First-principles data

Ba7 Cu3 H17 [P31c, trigonal]; DFT-r2SCAN; distance to the convex hull: 1 meV/atom; cohesion energy: 2.95 eV per atom; volumetric mass density: 4.34 g/cm^3
CrBe2 [P63/mmc]; DFT-r2SCAN; in-plane (ab) hole effective mass: 1.3 m0; hole effective mass along the c axis: 1.4 m0
Cu2 P3 Sc2 [C2/m, monoclinic]; DFT-r2SCAN; plasma frequency ωp: 1.26 eV; square root of the mean-square Fermi velocity: 3.48 ×10⁵ m/s; ρ·λ: 120 ×10⁻¹⁶ Ω m²; lowest Drude plasma frequency: 0.95 eV; maximum Drude plasma frequency: 1.53 eV; resistivity × MFP along the best axis: 85.5 ×10⁻¹⁶ Ω m²
Ca1 Ni9 Si3 [C2/m, monoclinic]; DFT-r2SCAN; width of the photon-energy range with hyperbolic dispersion: 0.00 eV; mean interband ε″ (800–2500 nm): 50
Au1 Np1 O8 P2 [P-1, triclinic]; DFT-r2SCAN; calculated smallest direct gap: 0.62 eV; calculated band gap in the presence of spin-orbit coupling: 0.37 eV
Br8 H2 Tc1 Tl1 [C2/m, monoclinic]; r²SCAN+rVV10; effective mass of electrons: 3.00 m0
Ge1 In1 O3 [C2/c, monoclinic]; DFT-r2SCAN; 5s orbital population per In atom (occupied states): 1.1; DOS-weighted average of E − E_VBM over occupied In 5s states: -2.92 eV; 5p orbital population per In atom (occupied states): 0.7; DOS-weighted average of E − E_VBM over occupied In 5p states: -4.79 eV; 4s orbital population per Ge atom (occupied states): 0.6; DOS-weighted average of E − E_VBM over occupied Ge 4s states: -9.14 eV
O13 Pb4 Te1 Ti3 [R3m, rhombohedral]; DFT-r2SCAN; electric field gradient (EFG) Vzz at titanium nuclei: 5.07 ×10²¹ V/m²; quadrupole asymmetry parameter for titanium: 0.00; magnitude of e²qQ/h at the Ti site: 30.3 MHz; highest nuclear quadrupole resonance frequency of titanium: 6.48 MHz; electric field gradient (EFG) Vzz at tellurium nuclei: -1.34 ×10²¹ V/m²; quadrupole asymmetry parameter for tellurium: 0.00
Nd1 S6 Y3 [P2₁/m, monoclinic]; r²SCAN shifted to the HSE06 gap; refractive index at 589 nm in a direction 3° from the a axis: 2.62; n (E ∥ b, λ = 589 nm): 2.65; principal refractive index at 589 nm (axis nearly normal to the ab plane): 2.66
Ag1 Pd2 Sb1 [Fm-3m, cubic]; DFT-r2SCAN; free-carrier plasma energy without interband screening: 6.34 eV; first (lowest) plasmon energy: 11.92 eV; total solar absorptance of an opaque surface: 37 %; VLT (10 nm film): 36 %; mean interband ε″ (800–2500 nm): 23
olivine-type Mg₂SnS₄; DFT-r2SCAN; Bader partial charge averaged over Mg sites: 1.71 e; Bader partial charge averaged over Sn sites: 1.61 e; Bader partial charge averaged over S sites: -1.25 e
C₁₃H₈F₂N₄S [C2/c, monoclinic]; DFT-HSE06; calculated smallest direct gap: 2.22 eV; calculated band gap in the presence of spin-orbit coupling: 2.20 eV